Calculated properties

| Compound | Symmetry | Case | Method | Remark | Result |
|---|---|---|---|---|---|
| MnMo2 | I4/mmm, No. 139 | - | DFT-r2SCAN | not the ground state | density 9.169 g cm⁻³; mean nearest-neighbor separation 2.672 angstrom; lattice parameter a 3.129 angstrom; c lattice constant 9.135 angstrom; average Mo-site bond length (14 nearest neighbors) 2.861 angstrom |
| CeCuIn2 | Cmcm | - | DFT-PBEsol | - | density 8.326 g cm⁻³; mean nearest-neighbor separation 2.801 angstrom; lattice parameter a 4.512 angstrom; unit-cell edge length b 10.71 angstrom; c lattice constant 7.153 angstrom; average Cu-site bond length (9 nearest neighbors) 2.897 angstrom |
| In3BN3Sb | P3m1 | - | r²SCAN+rVV10 | - | density 6.513 g cm⁻³; mean nearest-neighbor separation 2.018 angstrom; lattice parameter a 3.236 angstrom; c lattice constant 14.59 angstrom; average B-site bond length (4 nearest neighbors) 1.820 angstrom |
| PtRuCu2Al6 | P3m1 | - | DFT-r2SCAN | - | density 6.370 g cm⁻³; mean nearest-neighbor separation 2.482 angstrom; lattice parameter a 4.170 angstrom; c lattice constant 10.13 angstrom; average Ru-site bond length (11 nearest neighbors) 2.614 angstrom |
| half-Heusler PtTiGe | - | biaxial ε∥ = +2.4%, (110) plane | DFT-HSE06 | - | density 9.786 g cm⁻³; mean nearest-neighbor separation 2.571 angstrom; shortest bond length from Ge to its first coordination sphere 2.575 angstrom; maximum first-shell Ge–neighbour separation r_max 2.609 angstrom; ε⊥ (normal to the (110) plane) -2.025 % |
| Ni2MoSi2 | I4/mmm, No. 139 | - | DFT-r2SCAN | - | density 7.279 g cm⁻³; mean nearest-neighbor separation 2.328 angstrom; lattice parameter a 3.453 angstrom; c lattice constant 10.31 angstrom; average Mo-site bond length (16 nearest neighbors) 2.903 angstrom |
| Cd3BaO4 | Cmmm, No. 65 | - | DFT-r2SCAN | - | density 6.208 g cm⁻³; mean nearest-neighbor separation 2.295 angstrom; lattice parameter a 6.245 angstrom; unit-cell edge length b 12.49 angstrom; c lattice constant 3.693 angstrom; average Cd-site bond length (4 nearest neighbors) 2.223 angstrom |
| NaAgTa2N4 | C2 | C2 order | DFT-HSE06 | - | density 7.457 g cm⁻³; mean nearest-neighbor separation 2.053 angstrom; lattice parameter a 7.357 angstrom; unit-cell edge length b 9.042 angstrom; c lattice constant 11.62 angstrom; conventional-cell β 108.5 degrees |
| NiV3Ge2Si2 | Pmm2, No. 25 | - | DFT-r2SCAN | - | density 6.435 g cm⁻³; mean nearest-neighbor separation 2.478 angstrom; lattice parameter a 2.746 angstrom; unit-cell edge length b 7.594 angstrom; c lattice constant 5.110 angstrom; mean first-shell distance at the V site 2.678 angstrom |
| Tl5Ag | P4/mmm, No. 123 | - | DFT-PBEsol | - | density 11.90 g cm⁻³; mean nearest-neighbor separation 3.233 angstrom; lattice parameter a 3.425 angstrom; average Tl-site bond length (12 nearest neighbors) 3.381 angstrom |
| VSc4P5 | Immm, No. 71 | - | DFT-r2SCAN | - | density 3.547 g cm⁻³; mean nearest-neighbor separation 2.592 angstrom; lattice parameter a 3.729 angstrom; unit-cell edge length b 5.251 angstrom; c lattice constant 18.44 angstrom; average V-site bond length (6 nearest neighbors) 2.561 angstrom |
| Ga4Pd2CoCa | R-3m, No. 166 | - | DFT-PBEsol | - | density 7.411 g cm⁻³; mean nearest-neighbor separation 2.590 angstrom; lattice parameter a 4.165 angstrom; c lattice constant 26.44 angstrom; average Pd-site bond length (10 nearest neighbors) 2.692 angstrom |